Simulation summary

Compound & Method & Remark & Result \\
\hline
gas-phase reaction RhCl₃ + CH₃SH → Rh(CH₃S)Cl₂ + HCl & ωB97M-V//ωB97X-D3(BJ) & this method missed its lab check on activation energies; a ground state's spin is unsure & activation enthalpy at 298 K (from separated reactants, triplet path) -57.8 kJ/mol \\
the gas-phase protolysis Si(NH2)(OCH3)3 + NH3 → Si(NH2)2(OCH3)2 + CH3OH & r²SCAN-D4//ωB97X-D3(BJ) & the same calculation in ωB97M-V missed its lab check on activation energies & activation enthalpy at 298 K (from separated reactants, singlet path) 92.3 kJ/mol \\